{"compound": "Mo_5/θ-TaN(0001):NH (1 ML, on the next N sites)", "system": "lowest-energy structure found, unreacted with the surface", "method": "GGA-PBEsol", "remark": "the same calculation in r2SCAN+rVV10 missed its lab check; a much lower form may have been missed; rests on an intact structure that is metastable against reacting with the surface; an idealized termination", "energy gain per atom on clustering of isolated adatoms (positive if clustering is favorable) [eV]": 0.85, "ΔE for detaching one adatom to infinite separation on the surface [eV]": 0.42, "formation energy per atom with respect to bulk metal [eV]": 2.57, "per-atom atomization energy of the supported cluster, to free atoms and the bare surface [eV]": 4.55, "dissociation energy into adsorbed 3-atom and 2-atom clusters [eV]": 1.59}